[PBEsol at r2SCAN's lattice] wurtzite BeO, hydrogen interstitial complexed with a boron atom occupying a beryllium lattice site (H_{i}–B_{Be}), C1 geometry, q = -4 (remark: the structure may be metastable in r2SCAN): length of the defect's B-H bond = 1.174 Å